Within r2SCAN on HSE06 geometries, the complex formed by hydrogen at an interstitial site and a silicon vacancy (H_i–V_Si) in zinc-blende GeSi (F-43m) (an ordered alloy, charge 0, spin 1/2, about Cs symmetry, nucleus: H with 1 Ge at 1.54 Å, part of the defect, 2.82 Å from the atom with the most spin) is found to have a ¹H Fermi contact coupling of 1.14 MHz, an axial component b of the ¹H hyperfine tensor (with A∥ = a + 2b) of 2.86 MHz and a ∫(ρ↑ − ρ↓) dV over the atom's Voronoi cell of 0.037 electrons.